Computed values

When a Zn atom (neighbours O at 1.90, 1.97 and 2.06 Å; H at 1.63 Å; nearest metal Zn at 2.83 Å; 1.63 Å from the defect) at an O vacancy holding one H (charge +1; as H on metal; the missing O was bonded to 1 Ga and 2 Zn; nearest metals Zn at 1.7 Å, Zn at 1.9 Å, Ga at 2.4 Å, Zn at 2.8 Å and Zn at 2.8 Å) in a-GaZnO (Ga:Zn = 1:5) is calculated with HSE06 ΔSCF on r2SCAN geometries (remark: not checked against measurements; a learned potential made the glass; without the cell's charged background, about 0.2 eV higher per unit of positive charge), the core-level Zn 2p binding-energy shift (relative to its element's mean in the defect-free film) is 0.48 eV. We ran PBEsol ΔSCF on r2SCAN geometries on In on Zn's site next to a vacancy of Se in zinc-blende ZnSe (F-43m) (charge -1, atom: Zn with 1 Zn at 2.48 Å and 3 Se at 2.51 to 2.90 Å, 2.0 Å from the defect) (remark: such values missed their lab check, which had only other elements) and found that its core-level Zn 2p binding-energy shift (relative to the perfect crystal) is -0.72 eV. When a Zn atom (neighbours O at 1.95, 2.00 and 2.00 Å; H at 1.73 Å; nearest metal Ga at 2.93 Å; 1.73 Å from the defect) at an O vacancy holding one H (charge +1; as H on metal; the missing O was bonded to 1 Ga and 3 Zn; nearest metals Zn at 1.7 Å, Zn at 2.0 Å, Ga at 2.1 Å, Zn at 2.9 Å and Ga at 3.4 Å) in a-GaZnO (Ga:Zn = 1:1) is calculated with HSE06 ΔSCF on r2SCAN geometries (remark: not checked against measurements; a learned potential made the glass; without the cell's charged background, about 0.2 eV higher per unit of positive charge), the core-level Zn 2p binding-energy shift (relative to its element's mean in the defect-free film) is 0.36 eV. We ran HSE06 ΔSCF on r2SCAN geometries on a Zn atom (neighbours O at 1.99, 2.00 and 2.13 Å; H at 1.65 Å; nearest metal Zn at 2.64 Å; 1.65 Å from the defect) at an O vacancy holding one H (charge -1; as H on metal; the missing O was bonded to 2 Ga and 2 Zn; nearest metals Ga at 1.6 Å, Zn at 1.7 Å, Zn at 2.0 Å, Ga at 2.5 Å and Zn at 3.4 Å) in amorphous InGaZnO$_{4}$ generated with a cooling rate of 3 K/ps (remark: not checked against measurements; a learned potential made the glass; it may ionize in a larger cell; metals trap two of the electrons, and in HSE06 such forms are almost never as stable as charge +1; without the cell's charged background, about 0.2 eV higher per unit of positive charge) and found that its core-level Zn 2p binding-energy shift (relative to its element's mean in the defect-free film) is -0.22 eV.